DFT results

Within DFT (r2SCAN), an O atom (bonded to 2 In and 1 Zn; 3.13 Å from the defect) at an O vacancy with one H 3.0 Å away (charge -1; as H on metal; the missing O was bonded to 2 In and 1 Zn; the metals nearest to the vacant site are In at 1.4 Å, In at 2.4 Å, Zn at 2.6 Å, Ga at 3.1 Å and In at 3.7 Å) in amorphous InGaZnO4 of low density (4.75 g/cm³) (remark: such values missed their lab check; a learned potential made the glass; metals trap two of the electrons, and in HSE06 such forms are almost never as stable as charge +1) is found to have a ¹⁷O quadrupolar coupling constant C_Q of 4.33 MHz and an electric field gradient asymmetry parameter of 0.43.